Task: estimate the r2SCAN result for HfGe2N4 (space group I-42d, #122) (remark: doubtful: two programs disagree under PBEsol).
Answer: signed birefringence (nε − nω) -0.074